Crystal & Symmetry & System & Functional & Remark & Result \\
\hline
Cu4GaTe5 & Cm & - & HSE06 & - & near-Fermi-level density of states (DOS, window half-width ≈ 0.4 eV) 0.440 states/eV per atom \\
Pb3S2Se & P21/m & - & PET-MAD-S 1.6 (machine-learned potential) & without LO-TO splitting & ω_max(Γ) 217 cm⁻¹ \\
Ca2CoNi3As4 & C222 & point defect Fe_Ni (4-fold site), substitution level 1/9 & r2SCAN & - & near-Fermi-level density of states (DOS, window half-width ≈ 0.4 eV) 0.424 states/eV per atom; near-EF spin polarization -10.53 %; total magnetization of the cell 8.604 μB; largest atomic spin magnetic moment 3.007 μB \\
HfVAu4 & P4/mmm & - & PET-OMat-S (machine-learned potential) & - & ΔHf -0.31 eV atom⁻¹ \\
La4Te2SeS & P2/m & - & HSE06 & - & near-Fermi-level density of states (DOS, window half-width ≈ 0.4 eV) 0.378 states/eV per atom \\
Ti4C2SbP & P-6m2 & Sn substituting for Sb, 1 in 4 & LDA & doubtful: it includes the strain energy of another functional's geometry & energy of substitution -0.25 eV \\
Ba2Ca2P2O & I4/mmm & - & r2SCAN & - & atomic volume 25.8 Å³/atom \\
TaGeSb & P4/nmm & (100) surface, 5.6 Å film & LDA & - & near-Fermi-level density of states (DOS, window half-width ≈ 0.2 eV) 0.823 states/eV per atom \\
Co3Pd2 & P-6m2 & - & HSE06 & - & near-Fermi-level density of states (DOS, window half-width ≈ 0.4 eV) 0.470 states/eV per atom; near-EF spin polarization -53.65 %; largest atomic spin magnetic moment 2.372 μB \\
Ti6C5 (110) surface & C2/m & t_film = 4.4 Å & PBEsol+DMFT & - & calculated VBM–CBM gap 0.00 eV \\
CdIn4Sb4S & R3m & (11-20) surface, 4.5 Å film & HSEsol & - & VBM depth below vacuum 5.31 eV \\
Ru2Rh3Pt4 & C2/m & (100) surface, 10.9 Å film & optB88-vdW & - & work function Φ 5.01 eV \\
Mn2Al5Ga & Pnnm & - & PBEsol & - & net spin moment 0.25 μB/atom \\
ordered Mg0.5Zn0.5S & I-42d & point defect V_S⁰, 32-atom cell, μi = μi(pure element) & HSE06 & doubtful: it includes the strain energy of another functional's geometry & formation energy E_f 4.13 eV \\
NaLiPbGeCl6 & R3 & - & HSE06 & - & calculated VBM–CBM gap 4.73 eV \\
GaAl2P3 & P3m1 & point defect Ge_Ga (site 2 of 2), substitution level 1/8 & HSE06 & doubtful & calculated maximum gap around the Fermi energy 1.248 eV; total magnetization of the cell 0.500 μB; largest atomic spin magnetic moment 0.077 μB \\
Ga6N2As3Sb & Pmm2 & - & AM05 & - & near-Fermi-level density of states (DOS, window half-width ≈ 0.4 eV) 0.089 states/eV per atom \\
Ba3Au (110) surface & Cmcm & t_film = 4.2 Å & TM & doubtful & near-Fermi-level density of states (DOS, window half-width ≈ 0.2 eV) 1.416 states/eV per atom \\
NaHgPbSb & F-43m & point defect Sn_Sb, substitution level 1/8 & PBEsol & doubtful & energy of substitution 0.23 eV \\
CaMgP2Se6 & - & point defect Mg_P⁰ in a sheet, simulation box of 30 atoms & HISS & doubtful & VBM depth below vacuum 6.42 eV \\
MgPb3S2Se2 (10-10) surface & R-3m & t_film = 4.7 Å & LDA & doubtful: it includes the strain energy of another functional's geometry & surface energy per unit area 0.38 J m⁻² \\
Mg4AgCu (100) surface & I422 & t_film = 16.2 Å & HISS & - & calculated VBM–CBM gap 0.00 eV \\
calcium pyrotantalate (Ca2Ta2O7) & C2/m & (110) slab, t_film = 5.4 Å & HSE06 & - & surface energy per unit area 0.79 J m⁻² \\
Zn8SSeTe6 & Pmm2 & neutral Te interstitial, 32-atom cell & r2SCAN & - & maximum host-atom displacement Δr_max 1.350 Å \\
SrHI & P4/nmm & - & rVV10 & - & calculated minimum vertical band gap 3.303 eV \\
Cs2NaAsBr6 & Fm-3m & point defect Br_i⁰, simulation box of 30 atoms & DSH & - & calculated energy of the lowest unoccupied state relative to the highest occupied state 2.958 eV; total magnetization of the cell 1 μB; largest atomic spin magnetic moment 0.516 μB \\
Ti5Al11 & P4mm & point defect Ti_Al⁰ (site 1 of 7), 32-site supercell, μ_Ti at the Ti-rich limit & optB86b-vdW & doubtful: it includes the strain energy of another functional's geometry & formation energy E_f -0.20 eV \\
MgZn2Te3 (100) surface & I-4m2 & t_film = 8.7 Å & LDA & doubtful: it includes the strain energy of another functional's geometry & surface energy per unit area 0.46 J m⁻² \\
Sn4Ge4Se7S5 & P1 & - & r2SCAN & - & electron band mass 0.99 m₀ \\
BaPbCu2Te4 & Imma & - & r2SCAN & - & calculated VBM–CBM gap 0.00 eV \\
LaCrF6 & Fm-3m & point defect Cu_i⁰, simulation box of 32 atoms & HSE03 & - & calculated maximum gap around the Fermi energy 1.859 eV; calculated energy of the lowest unoccupied state relative to the highest occupied state 1.370 eV; total magnetization of the cell 13 μB; largest atomic spin magnetic moment 2.576 μB \\
barium zinc oxysulfide (BaZnOS) & P3m1 & (11-20) slab, t_film = 8.0 Å & HSE06 & - & calculated minimum vertical band gap 3.577 eV \\